Simulation summary

According to r2SCAN+rVV10, the etch step (*Ge)(*GeH)2GeF + HF(g) + NH3(g) → (*Ge)(*GeH)GeF2 + *GeH2 + NH3(g) (HF breaking the Ge-Ge chain bond, with NH3 as the proton's relay) on H-terminated Ge(110) (one H per surface Ge atom) (simulation cell of 1.36 nm²) has a Ge-F distance at the transition state (a bond that the reaction forms) of 1.83 Å, a N-H distance at the transition state (a bond that the reaction forms) of 1.01 Å, a Ge-H distance at the transition state (a bond that the reaction forms) of 1.70 Å, a F-H distance at the transition state (a bond that the reaction breaks) of 2.19 Å, a N-H distance at the transition state (a bond that the reaction breaks) of 1.76 Å and a Ge-Ge distance at the transition state (a bond that the reaction breaks) of 2.83 Å.